Ag3VO4 (C2/c), -0.75% biaxial strain in the (001) plane by DFT-r2SCAN (remark: doubtful: two programs disagree under PBEsol) → longest Ag–neighbour distance in the first coordination sphere 2.404 angstrom